Simulation summary

| crystal | space group | system | method | result |
|---|---|---|---|---|
| Ag3Cu7 | P4mm | - | r2SCAN meta-GGA | lattice parameter a 2.760 Å; c 17.37 Å; theoretical density 9.647 g/cc; mean NN distance 2.570 Å; closest atom–atom distance 2.471 Å |
| SnSSe | P63mc | Cl substitutional on S, sublattice concentration 1/8 | r²SCAN+D3(BJ) | lattice parameter a 3.765 Å; c 12.12 Å; average of the 3 shortest interatomic distances from the doping site 2.782 Å; change in cell volume per atom 0.927 % |
| MgPt8 | I4/mmm | Ni substitutional on Pt (next to 1 Mg and 11 Pt), sublattice concentration 1/24 | r2SCAN meta-GGA | lattice parameter a 8.320 Å; c 3.920 Å; average of the 12 shortest interatomic distances from the doping site 2.750 Å; change in cell volume per atom -0.910 % |
| In7P2As4Sb | R3m | - | r2SCAN meta-GGA | lattice parameter a 4.323 Å; c 74.25 Å |
| MgYSn2 | P4/mmm | Ca substitutional on Mg, sublattice concentration 1/8 | r2SCAN meta-GGA | lattice parameter a 4.796 Å; c 4.345 Å; average of the 12 shortest interatomic distances from the doping site 3.363 Å; change in cell volume per atom 1.305 % |
| Ca2Pt6Pd2P | Cm | Ag substituting for Pt (8-fold site), 1 in 18 | r2SCAN meta-GGA | lattice parameter a 5.359 Å; b-axis lattice constant 17.41 Å; c 4.260 Å; average of the 8 shortest interatomic distances from the doping site 2.729 Å; change in cell volume per atom 0.413 % |
| InSnO2 | C2/m | - | r2SCAN meta-GGA | lattice parameter a 5.676 Å; b-axis lattice constant 3.276 Å; c 7.040 Å; theoretical density 6.993 g/cc; mean NN distance 2.214 Å; avg. distance from Sn to its 2 NNs 2.292 Å |
| WMo4Se10 | Cm | Br substitutional on Se (site 2 of 10), sublattice concentration 1/20 | r²SCAN+D3(BJ) | lattice parameter a 13.16 Å; b-axis lattice constant 3.302 Å; c 14.85 Å; average of the 3 shortest interatomic distances from the doping site 2.634 Å; change in cell volume per atom 0.058 % |
| InSnBi | F-43m | - | r2SCAN meta-GGA | lattice parameter a 7.395 Å; theoretical density 7.267 g/cc; mean NN distance 3.202 Å; closest atom–atom distance 3.202 Å |
| In7AlAs8 | R3m | - | r2SCAN meta-GGA | lattice parameter a 4.281 Å; c 83.95 Å |
| CaYPd4Ga2 | P-6m2 | - | r2SCAN meta-GGA | lattice parameter a 4.358 Å; c 9.236 Å |
| LiAlSi2O6 | C222 | - | HSE06 hybrid DFT | lattice parameter a 5.239 Å; b-axis lattice constant 9.077 Å; c 5.474 Å |